{"compound": "monoclinic InIrBa", "space_group": "P21/c", "method": "r2SCAN meta-GGA", "spectral reflectance R(λ) at 450 nm [%]": 40, "spectral reflectance R(λ) at 550 nm [%]": 43, "spectral reflectance R(λ) at 633 nm [%]": 46, "spectral reflectance R(λ) at 650 nm [%]": 47}
{"compound": "orthorhombic Ag4LaBa", "space_group": "Pmmm", "method": "r2SCAN meta-GGA", "spectral reflectance R(λ) at 450 nm [%]": 45, "spectral reflectance R(λ) at 550 nm [%]": 61, "spectral reflectance R(λ) at 633 nm [%]": 63, "spectral reflectance R(λ) at 650 nm [%]": 63}
{"compound": "tetragonal Al3Ni4Li", "space_group": "P4/mmm", "method": "r2SCAN meta-GGA", "spectral reflectance R(λ) at 450 nm [%]": 44, "spectral reflectance R(λ) at 550 nm [%]": 46, "spectral reflectance R(λ) at 633 nm [%]": 56, "spectral reflectance R(λ) at 650 nm [%]": 57}
{"compound": "tetragonal GaCo2Ge", "space_group": "P4/mmm", "method": "r2SCAN meta-GGA", "spectral reflectance R(λ) at 450 nm [%]": 49, "spectral reflectance R(λ) at 550 nm [%]": 48, "spectral reflectance R(λ) at 633 nm [%]": 44, "spectral reflectance R(λ) at 650 nm [%]": 44}
{"compound": "orthorhombic RhBa2Sb", "space_group": "Amm2", "method": "r²SCAN+rVV10", "spectral reflectance R(λ) at 450 nm [%]": 37, "spectral reflectance R(λ) at 550 nm [%]": 44, "spectral reflectance R(λ) at 633 nm [%]": 48, "spectral reflectance R(λ) at 650 nm [%]": 50}
{"compound": "Rb2CaNpO6", "space_group": "Fm-3m", "method": "r2SCAN meta-GGA", "spectral reflectance R(λ) at 450 nm [%]": 27, "spectral reflectance R(λ) at 550 nm [%]": 17, "spectral reflectance R(λ) at 633 nm [%]": 12, "spectral reflectance R(λ) at 650 nm [%]": 12}
{"compound": "Hf4PS5", "space_group": "C2/m", "method": "r2SCAN meta-GGA", "spectral reflectance R(λ) at 450 nm [%]": 32, "spectral reflectance R(λ) at 550 nm [%]": 35, "spectral reflectance R(λ) at 633 nm [%]": 39, "spectral reflectance R(λ) at 650 nm [%]": 39}
{"compound": "tetragonal SnCuAs2", "space_group": "I-42d", "method": "r2SCAN meta-GGA", "spectral reflectance R(λ) at 450 nm [%]": 34, "spectral reflectance R(λ) at 550 nm [%]": 29, "spectral reflectance R(λ) at 633 nm [%]": 30, "spectral reflectance R(λ) at 650 nm [%]": 31}
{"compound": "cubic Rh6Zr2B", "space_group": "Fm-3m", "method": "r2SCAN meta-GGA", "spectral reflectance R(λ) at 450 nm [%]": 55, "spectral reflectance R(λ) at 550 nm [%]": 49, "spectral reflectance R(λ) at 633 nm [%]": 51, "spectral reflectance R(λ) at 650 nm [%]": 51}
{"compound": "tetragonal Al5ZnTi4", "space_group": "P4/m", "method": "r2SCAN meta-GGA", "spectral reflectance R(λ) at 450 nm [%]": 48, "spectral reflectance R(λ) at 550 nm [%]": 52, "spectral reflectance R(λ) at 633 nm [%]": 54, "spectral reflectance R(λ) at 650 nm [%]": 54}
{"compound": "tetragonal BiInSr2N", "space_group": "P4/mmm", "method": "r²SCAN+rVV10", "spectral reflectance R(λ) at 450 nm [%]": 50, "spectral reflectance R(λ) at 550 nm [%]": 52, "spectral reflectance R(λ) at 633 nm [%]": 53, "spectral reflectance R(λ) at 650 nm [%]": 53}
{"compound": "tetragonal Al2CuNiLa", "space_group": "P4/nmm", "method": "r2SCAN meta-GGA", "spectral reflectance R(λ) at 450 nm [%]": 52, "spectral reflectance R(λ) at 550 nm [%]": 52, "spectral reflectance R(λ) at 633 nm [%]": 57, "spectral reflectance R(λ) at 650 nm [%]": 59}
{"compound": "ScZrMo4", "space_group": "F-43m", "method": "r2SCAN meta-GGA", "spectral reflectance R(λ) at 450 nm [%]": 61, "spectral reflectance R(λ) at 550 nm [%]": 68, "spectral reflectance R(λ) at 633 nm [%]": 65, "spectral reflectance R(λ) at 650 nm [%]": 65}
{"compound": "orthorhombic PtRuMg4La2", "space_group": "Amm2", "method": "r2SCAN meta-GGA", "spectral reflectance R(λ) at 450 nm [%]": 55, "spectral reflectance R(λ) at 550 nm [%]": 54, "spectral reflectance R(λ) at 633 nm [%]": 55, "spectral reflectance R(λ) at 650 nm [%]": 56}
{"compound": "K2Cu2IrO6", "space_group": "R-3m", "method": "r²SCAN+U", "spectral reflectance R(λ) at 450 nm [%]": 37, "spectral reflectance R(λ) at 550 nm [%]": 34, "spectral reflectance R(λ) at 633 nm [%]": 43, "spectral reflectance R(λ) at 650 nm [%]": 45}
{"compound": "NiPdAu", "space_group": "P4/nmm", "method": "r2SCAN meta-GGA", "spectral reflectance R(λ) at 450 nm [%]": 61, "spectral reflectance R(λ) at 550 nm [%]": 65, "spectral reflectance R(λ) at 633 nm [%]": 66, "spectral reflectance R(λ) at 650 nm [%]": 67}
{"compound": "monoclinic Au2Th3Si4", "space_group": "C2/m", "method": "r2SCAN meta-GGA", "spectral reflectance R(λ) at 450 nm [%]": 45, "spectral reflectance R(λ) at 550 nm [%]": 48, "spectral reflectance R(λ) at 633 nm [%]": 54, "spectral reflectance R(λ) at 650 nm [%]": 55}
{"compound": "trigonal In3Cu8Zr", "space_group": "P3m1", "method": "r2SCAN meta-GGA", "spectral reflectance R(λ) at 450 nm [%]": 60, "spectral reflectance R(λ) at 550 nm [%]": 68, "spectral reflectance R(λ) at 633 nm [%]": 72, "spectral reflectance R(λ) at 650 nm [%]": 72}
{"compound": "monoclinic In4Cu2Y3", "space_group": "C2/m", "method": "r2SCAN meta-GGA", "spectral reflectance R(λ) at 450 nm [%]": 44, "spectral reflectance R(λ) at 550 nm [%]": 46, "spectral reflectance R(λ) at 633 nm [%]": 50, "spectral reflectance R(λ) at 650 nm [%]": 52}
{"compound": "orthorhombic AuRh2La2Si3", "space_group": "Amm2", "method": "r2SCAN meta-GGA", "spectral reflectance R(λ) at 450 nm [%]": 42, "spectral reflectance R(λ) at 550 nm [%]": 44, "spectral reflectance R(λ) at 633 nm [%]": 47, "spectral reflectance R(λ) at 650 nm [%]": 48}
{"compound": "tetragonal GaRhHf4", "space_group": "I422", "method": "r2SCAN meta-GGA", "spectral reflectance R(λ) at 450 nm [%]": 47, "spectral reflectance R(λ) at 550 nm [%]": 53, "spectral reflectance R(λ) at 633 nm [%]": 62, "spectral reflectance R(λ) at 650 nm [%]": 64}
{"compound": "cubic Sn12Pt4Y", "space_group": "Im-3", "method": "r2SCAN meta-GGA", "spectral reflectance R(λ) at 450 nm [%]": 61, "spectral reflectance R(λ) at 550 nm [%]": 62, "spectral reflectance R(λ) at 633 nm [%]": 58, "spectral reflectance R(λ) at 650 nm [%]": 58}
{"compound": "orthorhombic Ni2BaP4", "method": "r2SCAN meta-GGA", "spectral reflectance R(λ) at 450 nm [%]": 38, "spectral reflectance R(λ) at 550 nm [%]": 40, "spectral reflectance R(λ) at 633 nm [%]": 42, "spectral reflectance R(λ) at 650 nm [%]": 42}
{"compound": "SrPtSn2", "space_group": "P21/m", "method": "r2SCAN meta-GGA", "spectral reflectance R(λ) at 450 nm [%]": 47, "spectral reflectance R(λ) at 550 nm [%]": 46, "spectral reflectance R(λ) at 633 nm [%]": 42, "spectral reflectance R(λ) at 650 nm [%]": 43}
{"compound": "cubic ZnRuCoV", "space_group": "F-43m", "method": "r2SCAN meta-GGA", "spectral reflectance R(λ) at 450 nm [%]": 69, "spectral reflectance R(λ) at 550 nm [%]": 65, "spectral reflectance R(λ) at 633 nm [%]": 64, "spectral reflectance R(λ) at 650 nm [%]": 64}
{"compound": "orthorhombic Sn2Au3Ag", "space_group": "Cmcm", "method": "r2SCAN meta-GGA", "spectral reflectance R(λ) at 450 nm [%]": 70, "spectral reflectance R(λ) at 550 nm [%]": 70, "spectral reflectance R(λ) at 633 nm [%]": 69, "spectral reflectance R(λ) at 650 nm [%]": 70}
{"compound": "tetragonal NiScC2", "space_group": "P4/nmm", "method": "r2SCAN meta-GGA", "spectral reflectance R(λ) at 450 nm [%]": 44, "spectral reflectance R(λ) at 550 nm [%]": 45, "spectral reflectance R(λ) at 633 nm [%]": 49, "spectral reflectance R(λ) at 650 nm [%]": 49}
{"compound": "LaRh2GaGe", "space_group": "I4mm", "method": "r2SCAN meta-GGA", "spectral reflectance R(λ) at 450 nm [%]": 49, "spectral reflectance R(λ) at 550 nm [%]": 43, "spectral reflectance R(λ) at 633 nm [%]": 48, "spectral reflectance R(λ) at 650 nm [%]": 49}
{"compound": "Nb2Mo3", "space_group": "I4/mmm", "method": "r2SCAN meta-GGA", "spectral reflectance R(λ) at 450 nm [%]": 61, "spectral reflectance R(λ) at 550 nm [%]": 59, "spectral reflectance R(λ) at 633 nm [%]": 61, "spectral reflectance R(λ) at 650 nm [%]": 62}
{"compound": "tetragonal GaAu4La2Ge3", "space_group": "P-4m2", "method": "r2SCAN meta-GGA", "spectral reflectance R(λ) at 450 nm [%]": 51, "spectral reflectance R(λ) at 550 nm [%]": 55, "spectral reflectance R(λ) at 633 nm [%]": 51, "spectral reflectance R(λ) at 650 nm [%]": 51}
{"compound": "tetragonal Rh4ZrMg2Ge", "space_group": "P4/mmm", "method": "r2SCAN meta-GGA", "spectral reflectance R(λ) at 450 nm [%]": 51, "spectral reflectance R(λ) at 550 nm [%]": 53, "spectral reflectance R(λ) at 633 nm [%]": 53, "spectral reflectance R(λ) at 650 nm [%]": 51}
{"compound": "rhombohedral Cu4SrP2", "space_group": "R-3m", "method": "r2SCAN meta-GGA", "spectral reflectance R(λ) at 450 nm [%]": 44, "spectral reflectance R(λ) at 550 nm [%]": 45, "spectral reflectance R(λ) at 633 nm [%]": 45, "spectral reflectance R(λ) at 650 nm [%]": 45}